Calculated properties

CdZn3Te4 (P-4m2)
functional: DFT (r2SCAN)
lowest optical phonon at the zone centre (negative if imaginary): 38.01 cm⁻¹
mean electronic relative permittivity: 7.797
long-wavelength refractive index (mean over directions): 2.792

Mo2IrCu (No. 69)
functional: DFT (r2SCAN)
density of states within about 0.4 eV of the Fermi level: 0.935 states/eV per atom
highest zone-centre vibration of the computed cell: 230.3 cm⁻¹

hexagonal gallium phosphide, +1.2% (10-10) biaxial strain
functional: PBEsol+D3(BJ)
energy relative to the unstrained cell: 3.310 meV/atom
mean in-plane stress, positive in tension: 2.200 GPa

PbBrI (No. 11), -2% (100) biaxial strain
functional: DSH
theoretical band gap: 3.84 eV

BaSnS3 (No. 12)
functional: HSEsol
theoretical smallest direct gap: 1.566 eV

Ga4NAs3 (No. 25)
functional: DFT (r2SCAN)
lowest optical phonon at the zone centre (negative if imaginary): 73.76 cm⁻¹

LiAlSi (No. 216)
functional: DFT (LDA)
shear modulus (Hill average): 55.91 GPa
Young's modulus (Hill average): 131.9 GPa
elastic constant C11: 132.6 GPa
elastic constant C12: 36.79 GPa
elastic constant C44: 61.97 GPa
highest zone-centre vibration of the computed cell: 411.1 cm⁻¹

Cu7Sn (No. 225)
functional: MACE-MPA-0 (machine-learned potential)
bulk modulus: 123 GPa

Au3BiSe4 (C2/m)
functional: PET-OMAD-S (machine-learned potential)
formation energy: -0.08 eV per atom

EuMn2P2 (P-3m1)
functional: r²SCAN+SOC
net magnetic moment: 2.31 μB per atom

AuAg2Zn (No. 139), lattice parameters set to AuCu2Zn values
functional: r²SCAN+rVV10+SOC
density of states within about 0.2 eV of the Fermi level: 0.235 states/eV per atom
mean Fermi velocity: 13.59 10⁵ m/s

Ag4Au2TaNbS8 (No. 115), ε_biax = -3% in the (001) plane, all other strains zero
functional: SevenNet-0+D3(BJ) (machine-learned potential)
remark: without LO-TO splitting
highest zone-center phonon frequency: 367 cm⁻¹

SnPtS3Te (No. 156)
functional: r²SCAN+D3(BJ)
lowest optical phonon at the zone centre (negative if imaginary): 27.90 cm⁻¹

Tl2BaPtO4 (No. 119)
functional: DFT (r2SCAN)
lowest optical phonon at the zone centre (negative if imaginary): -110.4 cm⁻¹

Si3C (No. 156), under 12 GPa pressure
functional: DFT (PBEsol)
volume: 12.4 Å³ per atom

BaSr5SO3Te2 (No. 8)
functional: DFT (PBEsol)
volume: 25.4 Å³ per atom

ScAlN2 (P4/mmm), at 3 GPa
functional: DFT (LDA)
theoretical smallest direct gap: 0.484 eV

Hf5ZrC (No. 8)
functional: PET-MAD-S 1.6 (machine-learned potential)
shear modulus (Hill average): 65.58 GPa
Young's modulus (Hill average): 160.9 GPa
highest zone-centre vibration of the computed cell: 538.8 cm⁻¹
energy of mixing from Hf6C and Zr6C in the P-31m structure: -1.411 meV/atom
Poisson's ratio (Hill average): 0.227
longitudinal speed of sound in a polycrystal: 4.005 km/s

TlSbF4 (No. 5), ε_biax = +2% in the (001) plane, all other strains zero
functional: MACE-MPA-0 (machine-learned potential)
lowest optical phonon at the zone centre (negative if imaginary): 32.51 cm⁻¹

NiGeSb (No. 166), lattice parameters set to NiSnSb values
functional: PBEsol+DMFT
theoretical band gap: 0.00 eV

CrMoNi8 (No. 83)
functional: SevenNet-l3i5 (machine-learned potential)
formation energy: -0.11 eV per atom

In2GaBP4 (No. 25)
functional: DFT (PBEsol)
volume: 20.0 Å³ per atom

TiVInC (No. 187)
functional: DFT (r2SCAN)
density of states within about 0.2 eV of the Fermi level: 0.616 states/eV per atom

MgCdGe2P4 (No. 82), lattice parameters set to MgCdSi2P4 values
functional: DFT (r2SCAN)
static dielectric constant: 11.3